Simulation summary

At the GGA-PBE level, a (100) film of titanium monosilicide (film thickness ~10 Å) shows a mean density of states in a window of roughly ±0.2 eV centred on E_F of 0.582 states/eV per atom.
According to r²SCAN, CoNiAl2 [Pmma] has a mean density of states in a window of roughly ±0.2 eV centred on E_F of 0.530 states/eV per atom.
According to r²SCAN+D4, fcc gold has a mean density of states in a window of roughly ±0.2 eV centred on E_F of 0.264 states/eV per atom and a ⟨v_F⟩ of 14.37 10⁵ m/s.
According to r²SCAN, a (110) slab of platinum [Fm-3m, cubic] (slab thickness = 4.2 Å) has a mean density of states in a window of roughly ±0.2 eV centred on E_F of 2.330 states/eV per atom.